We ran RPBE + transition-state theory with a kT/h prefactor on O-vacancy defect near the interface of an amorphous Al2O3 film on amorphous InGaZn4O7 (2.6 Å into the amorphous InGaZn4O7 from interface 2, total charge 0, reaction: the O vacancy + H2 → 2 H on its cations) (remark: one path at one site in one model; not checked against measurements) and found that its log10 of the backward rate constant in s⁻¹, including ZPE correction, at 125 °C is -0.1 and its log10 of the backward rate constant in s⁻¹, including ZPE correction, at 400 °C is 5.4. When H2O adsorbed on a full inhibitor layer of benzotriazole (bound by benzotriazole → C6H4N3* + ½ H2; 4.7 per nm²) on bare copper(111) (1.48 nm² of surface per supercell) is calculated with RPBE//r2SCAN+rVV10 (remark: r2SCAN+rVV10 missed its lab check on layers' densities and losses; includes a rearrangement of the surface), the molecular adsorption energy, E(surface + molecule) − E(surface) − E(molecule) is 0.25 eV. We ran LDA on r2SCAN+rVV10 geometries on a free-standing (110) film of 2 cation layers cut from non-polar orthorhombic (Pbcn) ZrO2 (indexed on a 5.0 × 5.6 × 5.2 Å cell, bare, held to its symmetry) (remark: not checked against measurements; the Pbcn crystal isn't quite a minimum; keeps its phase only while its symmetry is held) and found that its surface energy (mean of both faces) is 1.46 J/m², its energy measured from that of the bulk P21/c monoclinic structure is 1088.5 meV per cation and its absolute vacuum-level difference between the two surfaces is 0.00 eV. When an O atom (bonded to 1 Ti at 1.96 Å and 2 Hf at 2.14 to 2.17 Å; 2.8 Å from the defect's centre; 1.9 Å into the monoclinic HfO2(010) from the electrode's outer plane) at an N vacancy (in the electrode's outer plane) in a stack of O-enriched TiN(001)/monoclinic HfO2(010)/TiN(001) heterostructure (O excess of 7.5 nm⁻²) is calculated with LAK ΔSCF on r2SCAN geometries (remark: atoms' shifts narrowly missed their lab check; one small model of the interface; includes a wider rearrangement of the stack; atoms move off their sites; the oxide's binding energies are probably too high), the O 1s CEBE (zero at E_F, scale calibrated to one measured line) is 530.65 eV.